crystal & space group & case & theory & result \\
\hline
tetragonal Sr$_2$AuO$_4$ & I4/mmm & in the unit cell of Sr$_2$CuO$_4$ & MS-PBEl & density of states within about 0.2 eV of the Fermi energy 0.082 states/eV per atom \\
cubic Zr$_6$In$_2$N & Fm$\bar{3}$m & - & r²SCAN & density of states within about 0.2 eV of the Fermi energy 1.122 states/eV per atom \\
rhombohedral ordered Sr$_{0.5}$Ca$_{0.5}$Br & R$\bar{3}$m & +1.5% [1$\bar{1}$00] uniaxial strain & PBEsol & density of states within about 0.2 eV of the Fermi energy 0.616 states/eV per atom; average Fermi velocity 3.356 10⁵ m/s; elastic strain energy 0.447 meV per atom; tension-positive uniaxial stress 0.246 GPa \\
tetragonal ScHfSn & P4/nmm & - & HSEsol+SOC & density of states within about 0.2 eV of the Fermi energy 0.405 states/eV per atom \\